| Crystal | Symmetry | Functional | Undoped conductivity over relaxation time (a, 300 K) [×10¹⁸ per Ω m s] | Undoped conductivity over relaxation time (a, 600 K) [×10¹⁸ per Ω m s] | Undoped conductivity over relaxation time (a, 900 K) [×10¹⁸ per Ω m s] | Undoped conductivity over relaxation time (c, 300 K) [×10¹⁸ per Ω m s] | Undoped conductivity over relaxation time (c, 600 K) [×10¹⁸ per Ω m s] | Undoped conductivity over relaxation time (c, 900 K) [×10¹⁸ per Ω m s] |
|---|---|---|---|---|---|---|---|---|
| MgHfPt₂Sb₂ | I4̄2d, No. 122 | HSE06 with spin–orbit coupling | 0.062 | 0.39 | 1.1 | 0.18 | 0.80 | 1.7 |